Simulation summary

Task: estimate the ωB97M-V//ωB97X-D3(BJ) result for gaseous Sc(NHMe)3 (name: tris(methylamido)scandium) (remark: the ion is at best metastable).
Answer: Sc 4s character of the added electron's orbital in the geometry-optimised anion 36 %, Sc 3d character of the added electron's orbital in the geometry-optimised anion 24 %, excess-electron orbital weight outside the occupied free-atom shells (relaxed anion) 34 % and r_rms (added-electron orbital, anion at its optimized geometry) 2.9 Å

Task: estimate the ωB97M-V/SMD//B3LYP-D4 result for transition state 2 of the aqueous-phase Sn(OH)3-OSn(OH)3 + H3PO4 reaction (Sn–O scission, cluster model of SnO2) (1 further explicit water, etchant at 1 mol/L, a path on which the metal first binds the new group; at this point: H transfer).
Answer: Wiberg bond index of the Sn–O bond to the leaving group 0.55, q_IAO(central Sn) 2.00 e and intrinsic atomic orbital (IAO) charge of the departing oxygen -0.92 e

Task: estimate the DFT (r2SCAN) result for an O atom (bonded to 3 Ga; 2.87 Å from the defect) at interstitial H (charge -1; as H on metal; nearest metals Ga at 1.6 Å, Ga at 2.3 Å, Ga at 2.4 Å, Ga at 2.9 Å and In at 3.2 Å) in a-In-Ga-O (cation ratio In:Ga = 1:5) (remark: such values missed their lab check; a learned potential made the glass; usually not the lowest form at this charge).
Answer: nuclear quadrupole coupling constant C_Q of ¹⁷O 6.28 MHz and EFG tensor asymmetry 0.34

Q: What does r²SCAN+rVV10 give for a single Au adatom on the Re(0001) surface?
A: The shortest interatomic distance to Re at the equilibrium adsorption site (lowest in energy) is 2.70 Å, the Δz from the clean surface's topmost atom, at the most stable binding site is 2.18 Å, the q_Bader at the most stable adsorption site is -0.35 e, the unsigned Hirshfeld spin moment of the adatom in its ground-state adsorption site is 0.00 Bohr magnetons and the energy in the hcp hollow less that in the fcc hollow is -0.177 eV.

Q: What does r²SCAN+rVV10 give for the etch step (*O)2SiF2 + CHF3(g) → (*O)SiF3 + *OCHF2 (CHF3 breaking the Si-O back bond; once the site has reacted with 1 HF) on amorphous SiO2 with 4.1 F per nm² (at the Si that starts bonded to F at 1.56, F at 1.57, O at 1.60 and O at 1.60 Å, whose 1.60 Å bond breaks, 1.45 nm² cell) (remark: one patch of a glass that a learned potential made; one site of one small amorphous model; the surface is metastable, as it has a lower form; charges from the smooth valence density)?
A: The Σq_Bader (gas-derived atoms, TS) is -0.04 e and the summed Bader partial charge of the atoms supplied by the gas (after reaction, before product desorption) is -0.23 e.

Task: estimate the r²SCAN+rVV10 result for polar orthorhombic (Pca21) Hf0.75Zr0.25O2 with Ge on 3.12% of the cation sites (stress-free, one quasi-random Hf23Zr8GeO64 cell).
Answer: mean Ge charge state from Bader partitioning, positive for electron loss 2.51 e, mean Hf charge state from Bader partitioning, positive for electron loss 2.73 e, mean Zr charge state from Bader partitioning, positive for electron loss 2.69 e and mean O charge state from Bader partitioning, positive for electron loss -1.36 e

Task: estimate the RPBE//r²SCAN+rVV10 result for the reaction Ni* + TMEDA(g) → Ni(TMEDA)* (TMEDA = tetramethylethylenediamine) at a top Ni atom (originally bonded to 5 F) on NiF2(110) (1.20 nm² cell) (remark: not checked against measurements).
Answer: energy change on ligand uptake -0.60 eV

Task: estimate the LDA on PBEsol geometries result for randomly placed Rh atoms on Si sites in RhSi in Pnma (12.0 per 100 lattice sites, or 24% of the Si sites) (remark: the lattice partly rebuilt itself on relaxing; a cell changed shape, which a film might not allow; not fully relaxed).
Answer: electronic density of states at the Fermi energy, N(EF) 0.59 states/(eV atom)

Task: estimate the r²SCAN+rVV10 result for La/Nb-codoped ZrO2 in the antipolar Pbca phase, 6.25 cation% La and 6.25 cation% Nb (in-plane lattice fixed to the polar phase's (001) plane at 0% biaxial strain, most stable orientation of this phase, one Zr28La2Nb2O64 special quasirandom structure).
Answer: effective coordination number (ECN) of O 3.3 and average length of bonds to O 2.147 Å

Q: What does hybrid DFT (HSE06) give for Y-for-Hf substitution in a monoclinic HfO2(010) stack with TiN(001) electrodes on both sides and 7.5 extra O per nm² (in m-HfO2, 3.1 Å from the outermost atomic plane of the electrode at interface 1, coordinated by 7 O, 9.4×10¹³ cm⁻²) (remark: one site in one model; includes a wider rearrangement of the stack; a hybrid's energy for a metal is a doubtful reference; not checked against measurements)?
A: The defect formation energy at the electrode's EF, with hcp Y and hcp Hf as reservoirs is 0.57 eV.

Q: What does optB88-vdW on rev-vdW-DF2 geometries give for an ordered monolayer of the phosphonic acid C6H7O3P (R-PO(OH)2 → RPO3* + H2, R = phenyl) on bare Ag(111) (4.63 molecules per nm², 2 per cell) (remark: not checked against measurements; noisy by about 0.05 eV)?
A: The φ (uncoated substrate) is 4.79 eV.

Q: What does RPBE on r²SCAN geometries give for Nb at an W site in a-W2C (averaged over sites) (remark: not checked against measurements; a learned potential made the glass; sites were chosen for an easy hop of the host's atom)?
A: The binding energy with an adjacent tungsten vacancy, positive when binding is favorable is 0.04 eV, the barrier to jump into a neighbouring W vacancy is 0.62 eV and the activation energy offset from tungsten self-diffusion by vacancy hopping (migration energy difference minus vacancy binding energy) is -0.37 eV.

Task: estimate the rev-vdW-DF2 on r²SCAN+rVV10 geometries result for one Mo atom on defect-free freestanding single-layer 1T-PtSe2 (remark: the same calculation in r2SCAN+rVV10 missed its lab check; may not be converged; at its deepest site the atom has taken the place of one Pt, which it pushed off).
Answer: binding strength at the deepest site, measured from the isolated atom (positive if bound) 4.54 eV

Task: estimate the hybrid DFT (HSE06) result for a V_O–NH complex near the o-HfO2(100)/a-SiO2 interface (within orthorhombic-phase HfO2 at a distance of 0.3 Å from interface 1) (remark: one site in one model; a nearby site is lower; a lower state of another sort isn't counted; includes a wider rearrangement of the stack; its depth differs with its charge; not checked against measurements).
Answer: dissociation energy into the defect plus a free NH radical (positive if bound), charge +2 conserved 1.83 eV

Q: What does rev-vdW-DF2 on r²SCAN+rVV10 geometries give for one triplet O2 molecule in Hf2Si2O5N2 in the amorphous state (at one cell's bottleneck, in a ring of 6 Si, 4 N and 2 O atoms, centred 2.14 Å from the nearest atom of the undisturbed glass, closest contact O to O 2.30 Å) (remark: not checked against measurements; a learned potential made the glass; the search can miss sites where the gas takes an electron or reacts; for the intact gas, which may also react with the glass)?
A: The overall permeation barrier along the optimal minimum-energy path (MEP) through the glass, referenced to the isolated gas species is 1.92 eV and the diffusion activation energy ED (maximum along the most favourable pathway through the glass, measured from the most stable site) is 1.73 eV.

Q: What does r²SCAN ΔSCF on r²SCAN+rVV10 geometries give for a surface Zn atom (bonded to 4 O; 1.3 Å below the adsorbate-free surface's top heavy atom; one of 4 alike) beside intact adsorbed HfCp(NMe2)3 on hydroxylated wurtzite ZnO(0001), with 5.6 bridging OH per nm² (coverage 0.92 per nm²) (remark: its lab check passed, but had no case like this; the slab has an unscreened polarization field; partly dissociated, with a bond stretched by over 18%; the slab's own field lowers the top's lines by roughly 0.2 eV against the substrate's; its calibration, in a metal, may not carry over; a bond of the surface opens; less sure, as electrons probably drifted into a level that the hole pulls down)?
A: The Zn 2p3/2 BE (vs. E_vac of the adsorbate-free surface, one-point calibration to experiment) is 1024.56 eV.